Computed values

r2SCAN, static, by perturbation theory run on orthorhombic CdAlSbTe (Pmn2₁) finished: static Kurtz–Perry effective NLO coefficient dKP = 60.47 pm/V, largest static nonlinear optical coefficient d for parallel polarisations = 83.23 pm/V
r2SCAN+rVV10 run on rhombohedral PtSnS₃ (R3̄), (0001) surface finished: γ_surf = 0.20 J/m²
r2SCAN+rVV10 run on rhombohedral GaS (R3̄m), (0001) surface finished: γ_surf = 0.13 J/m²
HSE06 hybrid DFT run on HgCd3Sb4AsP3 (P21) finished: formation energy from the elements = -0.04 eV per atom
rev-vdW-DF2 run on α-NF₃ finished: theoretical bandgap = 6.38 eV
r2SCAN+U run on triclinic Cu₂MoO₄ (P1̄) finished: theoretical smallest valence-to-conduction band separation at the same k-point = 1.45 eV
r2SCAN+rVV10 run on rhombohedral MgAl₃(NO₂)F₁₂ (R3̄m) finished: incompressibility = 67 GPa
r2SCAN meta-GGA run on cubic Fe₄Co₃Al (Im3̄m) finished: V/N = 11.8 Å3/atom
HSE06 hybrid DFT run on rhombohedral CdGaAsS (R3m) finished: formation energy from the elements = -0.60 eV per atom
r2SCAN meta-GGA run on monoclinic SrAlNbO₅ (C2/c) finished: density ρ = 4.49 g cm⁻³, E_hull (compound itself excluded from the hull) = 21 meV per atom, cohesive energy Ec = 6.47 eV per atom
r2SCAN+rVV10 run on In3SbSe2 (I4/mmm), (110) surface finished: work function φ = 4.24 eV
r2SCAN meta-GGA run on hexagonal Ti₄Al₇B₂₄ (P6mm) finished: shear modulus = 133 GPa, Young's modulus (Y) = 329 GPa
r2SCAN meta-GGA run on Cs2YAlO4 (Pca21) finished: density ρ = 4.60 g cm⁻³, E_hull (compound itself excluded from the hull) = 53 meV per atom, cohesive energy Ec = 5.33 eV per atom
Boltzmann equation in PET-MAD, on a structure that the potential relaxed and DFT didn't run on tetragonal Li₂CuVS₄ (P4̄2m), temperature: 300 finished: relative coherence contribution to the lattice thermal conductivity at 300 K (BTE, machine-learned potential) = 1.68 %, relative contribution of four-phonon processes to the scattering of heat-carrying modes at 300 K, from the Boltzmann transport equation with a machine-learned potential = 21.6 %, Λ at κ_cum/κL = 0.5 (MLP-based phonon BTE, 300 K) = 32.4 nm, lattice thermal conductivity κa at 300 K (Boltzmann transport, ML potential) = 3.20 W/(m K), κL along b at 300 K (BTE, MLIP) = 3.20 W/(m K), c-axis phonon thermal conductivity κph at T = 300 K (Boltzmann transport equation, MLFF) = 9.98 W/(m K)
r2SCAN+U run on rhombohedral NaCuF₂ (R3̄m) finished: density ρ = 3.71 g cm⁻³, E_hull (compound itself excluded from the hull) = 99 meV per atom
r2SCAN meta-GGA run on triclinic Li₃Ni₇TiO₁₁ (P1) finished: shear modulus = 91 GPa, Young's modulus (Y) = 233 GPa
r2SCAN+rVV10 run on triclinic BeCd₂ZnAs₈ (P1̄), (11̄0) surface finished: γ_surf = 0.54 J/m²
r2SCAN meta-GGA run on Ca2Al2O5 (Ima2), (110) surface, another cut (remark: may be polar) finished: γ_surf = 2.32 J/m²
r2SCAN+rVV10 run on CsScP2Se6 (P312), (0001) surface, another cut (remark: perhaps lowered by a distortion) finished: γ_surf = 0.44 J/m²
r2SCAN meta-GGA run on orthorhombic BaTlP (Pnma) finished: incompressibility = 37 GPa
r2SCAN meta-GGA run on In8Pb2Sn (C2/m) finished: density ρ = 8.00 g cm⁻³, cohesive energy Ec = 2.52 eV per atom, DOS(EF) = 0.45 per eV per atom
r2SCAN meta-GGA run on orthorhombic ZrTa₂C₃ (Immm) finished: density ρ = 11.61 g cm⁻³, E_hull (compound itself excluded from the hull) = 10 meV per atom, cohesive energy Ec = 8.20 eV per atom, DOS(EF) = 0.27 per eV per atom
r2SCAN meta-GGA run on monoclinic Sr₃Mg₂CdZn₃Sb₆ (P2/m), (231̄) surface finished: γ_surf = 0.50 J/m²
r2SCAN meta-GGA run on Ag2PtO3 (Cm), (130) surface (remark: may be polar) finished: γ_surf = 0.93 J/m²
r2SCAN, for the best-conducting or the mean polarisation run on rhombohedral Ca₂Al₃Zr₁₄N₁₉ (R3m) (remark: above a zero of ε1 at 0.38 eV that is too damped to count) finished: energy ħω_pl of the lowest plasma resonance (highest-conductivity or mean polarisation) = 14.96 eV
r2SCAN+rVV10 run on rhombohedral Ba₂SnSbO₆ (R3m) finished: T_vis (daylight, 10 nm thick film) = 52 %, LSPR quality factor −ε′/ε″ (λ = 633 nm) = 0.00, optical reflectivity at a wavelength of 633 nm = 31 %, reflectivity difference ΔR between polarisations at λ = 633 nm = 5 points, mean interband contribution to Im ε between 800 and 2500 nm = 0.0, mean absorption cross section per unit volume of a small sphere in water at wavelengths from 700 to 1350 nm = 0.1 μm² per μm³
r2SCAN+rVV10 run on triclinic Y₄Ta₁₉Bi₄Sb₆O₄ (P1) finished: shear modulus = 61 GPa, Young's modulus (Y) = 158 GPa
r2SCAN meta-GGA run on MnFe3Ge2 (P21/m) (remark: the magnetic order is undecided) finished: maximum local moment m_max = 3.31 μB, saturation magnetic polarisation Js = 1.57 T, absolute value of the spin polarization at EF = 31 %, energy advantage of parallel spin alignment over the best alternative arrangement = 1.5 meV per magnetic atom
HSE06 hybrid DFT run on triclinic ZnTaNbO₆ (P1) finished: theoretical smallest valence-to-conduction band separation at the same k-point = 5.40 eV, theoretical band gap with SOC = 5.18 eV, density ρ = 6.09 g cm⁻³, E_hull (compound itself excluded from the hull) = 61 meV per atom
r2SCAN meta-GGA run on hexagonal In₂Ga₄O₉ (P6₃/mcm) finished: incompressibility = 204 GPa
Meep, on r2SCAN+rVV10 run on tetragonal Ru₂TiSb (I4/mmm) finished: contrast of the reticle's dense line/space pattern = 95.5 %, mask's best-focus shift between two pitches = 6.5 nm
r2SCAN meta-GGA run on Ac2O3 (C2/m) finished: density ρ = 9.01 g cm⁻³, E_hull (compound itself excluded from the hull) = 24 meV per atom, cohesive energy Ec = 6.68 eV per atom [experimental value: Ac2O3 (hexagonal, P-3m1): density = 9.19 g/cm³ (293 K)]